Computed values

crystal	space group	theory	result
SrPdO3	P6322	LDA	E_f -1.78 eV atom⁻¹
Cs3Sc2AlSb3H3	No. 146	r2SCAN	theoretical density 3.802 g/cm3; average nearest-neighbor distance 2.317 Å; cell length a 8.166 Å; unit-cell parameter c 20.05 Å; average distance from the Cs site to its 3 nearest neighbors 2.976 Å